First-principles data

[HISS] monoclinic HfO2 (P21/c), Nb on Hf's site next to a vacancy of O, on the O site with 4 Hf neighbours at a mean 2.20 Å, net spin 0 μB at charge +1 and 1 μB at charge 0 (remark: the host also self-traps holes; such values missed their lab check): emission FWHM at 0 K for hole capture in charge state 0 = 0.51 eV